{"formula": "Ni5Al3", "sg": "Cmmm", "case": "averaged over orientations, single crystal with fully diffuse surfaces, with the a axis shorter than b", "xc": "r2SCAN + a Boltzmann size-effect model", "remark": "not checked against measurements; its bulk resistivity comes from a calculation that missed its lab check", "electrical resistivity as a 5 nm thin film at 295 K [uOhm cm]": 26.5, "electrical resistivity as a 10 nm thin film at 295 K [uOhm cm]": 20.1, "electrical resistivity as a 20 nm thin film at 295 K [uOhm cm]": 16.7, "electrical resistivity as a 50 nm thin film at 295 K [uOhm cm]": 14.6}
{"formula": "amorphous InGaZnO4 with a low mass density of 4.75 g cm⁻³", "case": "O atom (bonded to 2 In, 1 Ga and 1 Zn; 3.20 Å from the defect) at an O vacancy (charge 0; the missing O was bonded to 2 In and 1 Ga; nearest metals Ga at 1.6 Å, In at 1.8 Å, In at 2.4 Å, Ga at 3.4 Å and In at 3.6 Å)", "xc": "LAK on r2SCAN geometries", "remark": "such values missed their lab check; a learned potential made the glass", "¹⁷O C_Q [MHz]": -2.73}
{"formula": "one boron atom replacing silicon in the outermost plane of the silicon-terminated (111) face of TiSi2 in the C54 structure", "case": "axes a < b < c", "xc": "BEEF-vdW on rescaled rev-vdW-DF2 geometries", "remark": "the same calculation in rev-vdW-DF2 missed its lab check on pure metals; the clean surface is partly reconstructed", "substitutional impurity formation energy (μ_B set by gaseous BH3 minus 3/2 H2, μ_Si by bulk solid Si) [eV]": -0.11, "E_seg (vs. equivalent site 4.4 Å deep, negative when this site is preferred) [eV]": -0.62}
{"formula": "the aqueous reaction NH3 + Si(OH)3(OSi(OH)3) → Si(OH)3(NH2) + Si(OH)4", "case": "undissociated molecules at 1 mol/L in pure water, no explicit solvent", "xc": "r2SCAN-D4/SMD//B3LYP-D4", "remark": "checked against only a few measurements", "Gibbs free energy of reaction at 25 °C [kJ mol⁻¹]": 46.5}
{"formula": "the reaction Ru(C6H6)(chd)* → Ru(cyclo[CH2CHCHCHCHCH])(C6H6)* + H* on Al-terminated RuAl(100)", "case": "chd: 1,3-cyclohexadiene", "xc": "r2SCAN+rVV10//rev-vdW-DF2", "remark": "this method puts whole depositions too far uphill", "ΔE_rxn (species adsorbed separately) [eV]": -0.70}
{"formula": "the gas-phase protolysis Si(CH3)4 + HCl → SiCl(CH3)3 + CH4", "xc": "transition-state theory with Eckart tunneling on PBE0-D3(BJ)//ωB97X-D3(BJ)", "remark": "the same calculation in ωB97M-V missed its lab check on rates", "log10 k at 100 °C (high-pressure limit, k in cm³ molecule⁻¹ s⁻¹)": -32.6, "log10 k at 200 °C (high-pressure limit, k in cm³ molecule⁻¹ s⁻¹)": -28.3, "log10 k at 300 °C (high-pressure limit, k in cm³ molecule⁻¹ s⁻¹)": -25.6, "log10 k at 400 °C (high-pressure limit, k in cm³ molecule⁻¹ s⁻¹)": -23.6}
{"formula": "niobium nitride", "sg": "P-6m2", "case": "Cu solute, rich limits set by the pure elements or spontaneous vacancies, ignoring other compounds", "xc": "RPBE on r2SCAN geometries", "remark": "not checked against measurements", "equilibrium Ea for interstitial diffusion from the ground-state site, Nb-rich [eV]": 6.84, "equilibrium Ea for interstitial diffusion from the ground-state site, N-rich [eV]": 8.75}
{"formula": "SF6 on F- and NH-terminated β-Si3N4(0001) (6.0 and 6.0 per nm², respectively)", "case": "coverage 0.67 per nm², intact", "xc": "rev-vdW-DF2//r2SCAN+rVV10", "remark": "not checked against measurements", "electronic adsorption energy ΔE_ads, exothermic negative [eV]": -0.21}
{"formula": "polar orthorhombic HfO2 (space group 29) with cation-site Cd at 6.25% and compensating O vacancies on 3.12% of the O sublattice", "case": "stress-free, one quasi-random Hf30Cd2O62 cell, single domain, axis 1 the long one and 3 along the polarization as counted from fluorite", "xc": "HSE06", "remark": "not checked against measurements", "piezoelectric coefficient d33 [pm/V]": -1.0, "piezoelectric coefficient d31 [pm/V]": -3.1, "piezoelectric coefficient d32 [pm/V]": -2.0, "piezoelectric coefficient d15 [pm/V]": -2.8, "piezoelectric coefficient d24 [pm/V]": 4.9, "film piezoelectric modulus d33,f under substrate clamping, along c [pm/V]": -2.56}
{"formula": "non-polar orthorhombic (Pbcn) Hf0.5Zr0.5O2 with Sc on 6.25% of the cation sites and Ta on 6.25% of the cation sites", "case": "stress-free, one quasi-random Hf14Zr14Sc2Ta2O64 cell", "xc": "r²SCAN", "remark": "not checked against measurements", "E − E_Pca2_1 [meV per formula unit]": 31.1}
{"formula": "reaction Rh(CH2CHCH2)2(a) → Rh(CH2CHCH2)(CH2CCH2)(a) + H(a) on RhSi(011) in the MnP structure with Si termination (axes b < a < c)", "xc": "rev-vdW-DF2", "remark": "the barrier may be too low, as DFT didn't follow the whole path", "C-H bond length in the transition state (breaking bond) [Å]": 1.66, "ν‡ (magnitude of the imaginary frequency, fixed slab) [cm^-1]": 651, "q_Bader(ads) at the TS [e]": -1.17, "change in forward activation energy on including zero-point energy [eV]": -0.15}
{"formula": "the reaction SiF* → F* + Si* on Si-terminated NbSi2(10-12)", "xc": "harmonic transition-state theory on r2SCAN+rVV10//rev-vdW-DF2", "remark": "the same calculation in rev-vdW-DF2 missed its lab check on barriers; the surface itself rearranges", "log10 of the forward rate constant in s⁻¹ at 200 °C": -1.0, "log10 of the forward rate constant in s⁻¹ at 300 °C": 1.4, "log10 of the forward rate constant in s⁻¹ at 400 °C": 3.1, "300 °C reverse rate constant per site at unit coverages, log10(k/s⁻¹)": 4.2}
{"formula": "breakdown of CHC(O)O already adsorbed on ruthenium (10-11) into CO2* and CH*", "xc": "harmonic transition-state theory on optB88-vdW//rev-vdW-DF2", "remark": "the same calculation in rev-vdW-DF2 missed its lab check on barriers", "log10 of the forward rate constant in s⁻¹ at 200 °C": 6.4, "log10 of the forward rate constant in s⁻¹ at 300 °C": 7.5, "log10 of the forward rate constant in s⁻¹ at 400 °C": 8.4, "300 °C reverse rate constant per site at unit coverages, log10(k/s⁻¹)": -0.3}
{"formula": "the gas-phase dissociative ionization e⁻ + IrHF → IrF + H⁺ + 2 e⁻", "xc": "B2GP-PLYP-D3(BJ)//ωB97X-D3(BJ)", "remark": "not checked against measurements; includes a large, rough spin-orbit shift; a ground state's spin is unsure", "thermochemical threshold at 0 K [eV]": 16.40}
{"formula": "non-crystalline SiO2 with 4.1 surface OH groups per square nanometer", "case": "reaction O-H* + Hf(NMe2)4 → O-Hf(NMe2)3* + HNMe2 (Hf(NMe2)4 = tetrakis(dimethylamido)hafnium) at a full inhibitor layer of bis(dimethylamino)dimethylsilane (bound by SiMe2(NMe2)2 + H* → SiC4H12N* + C2H7N; 2.1 per nm²), less one molecule per cell,, 1.45 nm² cell", "xc": "optB88-vdW//r2SCAN+rVV10", "remark": "not checked against measurements; from a constrained structure, not a true saddle; one patch of a glass that a learned potential made; the reference layer relaxed to a lower form; the slab has a lower form", "ΔE‡ relative to the separated reactants [eV]": -0.90, "reaction barrier from the adsorbed state [eV]": 0.22}
{"formula": "bare (111)-oriented copper surface", "case": "C atom (bonded to 3 H and N; one of 3 alike) of intact adsorbed NMe3, coverage 1.14 per nm²", "xc": "RPBE ΔSCF on r2SCAN+rVV10 geometries", "remark": "not checked against measurements", "core-level C 1s binding-energy shift (relative to C bonded to 3 H and N in gaseous NMe3, after adding the adsorbate-free surface's work function) [eV]": -0.91}
{"formula": "amorphous HfF4", "case": "reaction Hf(HCOO)* + F* + HCOOH(g) → Hf(HCOO)2* + HF(g) at a top Hf atom (originally bonded to 6 F), 1.39 nm² cell", "xc": "HSE06-D3(BJ)//r2SCAN+rVV10", "remark": "not checked against measurements; one site of one small amorphous model", "reaction energy of ligand uptake [eV]": -0.02}
{"formula": "Mo(110)-(2×1)-O (θ = 1/2, 3-fold hollow sites)", "case": "surface Mo atom (bonded to O and 10 Mo, and to N of the adsorbate; 0.9 Å below the adsorbate-free surface's top heavy atom; one of 2 alike) beside intact adsorbed Hf(NMe2)4, coverage 0.89 per nm²", "xc": "r2SCAN on r2SCAN+rVV10 geometries", "remark": "partly dissociated, with a bond stretched by over 18%; at best metastable, as a reacted form is lower", "Bader charge on Mo in the ground state [e]": 0.51, "net Bader charge of the core-ionized molybdenum atom, core-hole charge included [e]": 0.08}
{"formula": "electron-impact ion-pair formation from gas-phase Se(SiH3)Cl giving Se(SiH3)⁺ and Cl⁻", "xc": "B2GP-PLYP-D3(BJ)//ωB97X-D3(BJ)", "remark": "not checked against measurements", "thermochemical threshold at 0 K [eV]": 8.00}
{"formula": "Hf0.5Zr0.5O2 (polar orthorhombic, No. 29) doped with Gd on 6.25% of cation sites and F on 3.12% of anion sites", "case": "stress-free, one quasi-random Hf15Zr15Gd2O62F2 cell, single domain, axis 1 the long one and 3 along the polarization as counted from fluorite", "xc": "r²SCAN", "remark": "not checked against measurements", "stiffness tensor element c11 [GPa]": 352, "stiffness tensor element c22 [GPa]": 386, "stiffness tensor element c33 [GPa]": 380, "stiffness tensor element c23 [GPa]": 128, "stiffness tensor element c13 [GPa]": 105, "stiffness tensor element c12 [GPa]": 138}
{"formula": "the gas-phase reaction PH2 → PH + H", "xc": "a collision-limit estimate on ωB97M-V//PBE0-D3(BJ)", "remark": "not checked against measurements", "log₁₀ of the upper-bound high-pressure-limit rate coefficient in s⁻¹ at 200 °C": -20.2, "log₁₀ of the upper-bound high-pressure-limit rate coefficient in s⁻¹ at 300 °C": -13.9, "log₁₀ of the upper-bound high-pressure-limit rate coefficient in s⁻¹ at 400 °C": -9.5}
{"formula": "the gas-phase dissociative electron attachment e⁻ + Nb(SiH3)F4 → NbF4⁻ + SiH3", "xc": "PBE0-D3(BJ)//ωB97X-D3(BJ)", "remark": "not checked against measurements", "thermochemical threshold at 0 K [eV]": 0.36}
{"formula": "neutral loss of NH2 on electron ionization of gaseous RuF3(NH2) (products: RuF3⁺ + NH2 + 2 e⁻)", "xc": "r2SCAN-D4//ωB97X-D3(BJ)", "remark": "not checked against measurements; a ground state's spin is unsure", "thermochemical threshold at 0 K [eV]": 13.08}
{"formula": "metal-insulator-metal stack of monoclinic (010) HfO2 with (001) TiN electrodes and an additional oxygen dose of 3.7 × 10¹⁴ atoms/cm²", "case": "N atom (bonded to 6 Ti at 2.09 to 2.12 Å; 4.3 Å into the electrode from the electrode's outer plane) in a stack", "xc": "r2SCAN ΔSCF", "remark": "atoms' shifts narrowly missed their lab check; one small model of the interface", "N 1s BE (vs. EF, calibrated to one measured line) [eV]": 397.16, "N 1s CLS vs. mean BE inside the electrode [eV]": 0.00}
{"formula": "hydroxylated bixbyite In2O3(111), with 3.4 bridging OH per nm²", "case": "band of the O-H stretch of OH bonded to two In (one mode per cell) at the reacting site before the step O-H* + HfCl4 → O-HfCl3* + HCl, 1.8 nm² cell", "xc": "rev-vdW-DF2", "average bond length for the stretching mode [Å]": 0.973}
{"formula": "hydroxylated m-HfO2(-111) with 2.3 terminal and 2.3 bridging OH groups per nm²", "case": "band of the O-H stretch of OH bonded to two Hf (the higher in wavenumber of 2 such; one mode per cell) at the reacting site after the step O-HfCl3* + H2O → O-HfCl2(OH)* + HCl (earlier: HfCl4 binds at O-H and loses Cl as HCl), 1.3 nm² cell", "xc": "r2SCAN+rVV10", "remark": "not checked against measurements; the product may have lower forms", "infrared band strength per cell for out-of-plane polarisation [km/mol]": 1.4}
{"formula": "B4C", "sg": "Cm", "case": "interstitial H, with the pure elements as reservoirs", "xc": "r2SCAN with HSE06 band edges", "remark": "a lower state may be missing; not checked against measurements", "formation energy ΔEf with the Fermi level at the center of the bandgap [eV]": 1.72, "thermodynamically stable charge state at EF = E_VBM + Eg/2 [e]": 1}
{"formula": "W (110), bare", "case": "tetrakis(dimethylamido)zirconium adsorbed on a full inhibitor layer of (dimethylamino)trimethylsilane (bound by SiMe3(NMe2) → SiC5H14N* + ½ H2; 2.0 per nm²), less one molecule per cell,, 1.48 nm² cell", "xc": "transition-state theory on rev-vdW-DF2//r2SCAN+rVV10", "remark": "not checked against measurements; with estimated vibrations", "activation energy for molecular desorption from the Arrhenius equation at 250 °C [eV]": 1.88, "log10 of the molecular desorption rate constant in s⁻¹ at 150 °C": 1.7, "log10 of the molecular desorption rate constant in s⁻¹ at 250 °C": 6.0, "log10 of the molecular desorption rate constant in s⁻¹ at 350 °C": 8.9}
{"formula": "loss of one Cl atom from adsorbed SiCl2OH to the surface, forming SiClOH* and Cl*, on Si-terminated WSi2(112) in the tetragonal phase", "xc": "rev-vdW-DF2", "remark": "this method missed its lab check; the saddle is mainly another motion than the bond's breaking", "Ea from the adsorbed reactant [eV]": 0.28}
{"formula": "Al–ligand bond scission on Al-terminated Al3Ti(110) (Al(N(CH3)2)(CH3)* → Al(CH3)* + N(CH3)2*)", "xc": "harmonic transition-state theory on optB88-vdW//rev-vdW-DF2", "remark": "the same calculation in rev-vdW-DF2 missed its lab check on barriers", "log10 of the forward rate constant in s⁻¹ at 200 °C": 5.0, "log10 of the forward rate constant in s⁻¹ at 300 °C": 6.5, "log10 of the forward rate constant in s⁻¹ at 400 °C": 7.5, "300 °C reverse rate constant per site at unit coverages, log10(k/s⁻¹)": 8.2}
{"formula": "the 180° domain wall on (110) in polar orthorhombic (Pca21) Hf0.5Zr0.5O2", "case": "with the tetragonal pattern kept and the polar layers in register, cations ordered in planes that alternate along c", "xc": "GGA-PBEsol", "remark": "not checked against measurements", "areal energy density of the domain wall [mJ/m²]": 318.8, "Eb for whole-wall migration by one step, oxygen staying within its cation tetrahedron [mJ/m²]": 69.8, "cross-wall polarization change (O staying in its cation tetrahedron) [μC/cm²]": 108.8}
{"formula": "180° domain boundary on (31-40) in wurtzite GaN", "case": "an IDB* with a kink every 3½ cells, whose step moves those kinks", "xc": "r2SCAN+rVV10", "mean bond distance around Ga atoms in the domain interior [Å]": 1.944, "average length of the bonds formed by Ga at the domain boundary [Å]": 1.938, "mean Ga bond length at the transition state for domain-wall motion [Å]": 1.935}